NbZr₂N₃(101̄0) surface [P3̄m1], film 8.4 angstroms in thickness
functional: DFT (PBEsol)
workfunction: 3.24 eV

beta-vanadium(V) oxide
functional: DFT (r2SCAN)
hole effective mass mh* harmonically averaged over directions: 2.799 m0

Hf₄Zn₃SnO₁₂ [Im3̄]
functional: DFT (PBEsol)
ΔHf: -2.65 eV atom⁻¹

CrTa₃Se₈, 2D sheet
functional: DFT (PBEsol)
workfunction: 4.87 eV

GeSb₂Te₄ (GST124) [R3̄m], neutral Va(Te) center (next to 3 Ge and 3 Te), periodic cell with 28 atoms
functional: optB88-vdW
electronic density of states near the Fermi level (within about 0.4 eV): 0.503 states/eV per atom

trirutile-type Bi₂MgO₆(100) surface, film 7.3 angstroms in thickness
functional: DFT (PBEsol)
E_vac − E_CBM: 7.04 eV

WSSe [P-3m1], sheet, 4 layers
functional: PBE+D3(BJ)
IP: 4.44 eV

AlAuTe₂(112̄0) surface [P3m1], film 6.6 angstroms in thickness
functional: DFT-LDA
E_vac − E_CBM: 4.65 eV

CuPt-ordered In2PAs [R3m], neutral P interstitial, 28-atom cell, from the pure elements
functional: DFT (PBEsol)
remark: doubtful
defect formation enthalpy ΔHf: 2.53 eV

WTiSi₄ [F222]
functional: optB88-vdW
volume: 14.2 Å³ per atom

SnSSe [P3m1], P(Se) center (site 2 of 3), substituted fraction x = 1/12
functional: PBEsol+D3(BJ)
remark: doubtful
total spin magnetic moment of the cell: 0.366 μB
largest on-site spin moment: 0.120 μB

tetragonal barium plumbate(100) surface, film 6.0 angstroms in thickness
functional: PBE+D3
E_vac − E_CBM: 4.68 eV

TiS, (10-10) film, about 8 Å thick, with Te for the outermost S
functional: DFT-LDA
magnetization M: 0.00 μB per atom

ordered Ge₁.₅Sn₁.₅N₄ [C2]
functional: HSE06@PBE
computed band gap: 1.51 eV

SnHfSi₂O₈ [Cmm2], Cl(O) center (site 4 of 4), substituted fraction x = 1/16
functional: rSCAN
remark: doubtful: it includes the strain energy of another functional's geometry
substitution energy E_sub: 4.54 eV

Ir₃NiGe₂Si₂ [Fmm2]
functional: RPBE
electronic density of states near the Fermi level (within about 0.4 eV): 0.483 states/eV per atom

MnFe3 [R-3m]
functional: MEAM (force field)
remark: without LO-TO splitting
top zone-centre optical mode: 249 cm^-1

MoTiS₄ [P6̄m2], neutral Mo(Ti) center, periodic cell with 24 atoms
functional: r2SCAN+rVV10
electronic density of states near the Fermi level (within about 0.4 eV): 0.314 states/eV per atom

AlIn₂P₂As(010) surface [Cm], film 10.3 angstroms in thickness
functional: SCAN
IP: 5.46 eV

rock-salt CsCl [Fm-3m], (001) surface, 6.9 Å film
functional: DFT (PBE)
IP: 5.77 eV
measured: CsCl (Pm-3m): ionisation energy = 7.71 eV (photoelectric threshold)

ordered Sn₀.₁₂₅Si₀.₈₇₅ [R3m], neutral Sn(Si) center (site 4 of 7), periodic cell with 32 atoms
functional: DFT (PBE)
average outward breathing displacement of the defect's nearest neighbours: 0.151 Å
max. displacement of host atoms: 0.172 Å

PtIrGeSi [Pmc2₁]
functional: DFT (PBEsol)
compression modulus: 202 GPa

ordered Mg₀.₄Cd₀.₂Hg₀.₄S [I4̄m2]
functional: HSEsol
computed band gap: 1.92 eV

β-cuprous aluminate(100) surface, film 13.0 angstroms in thickness
functional: DFT (PBEsol)
surface energy per unit area: 1.08 J/m²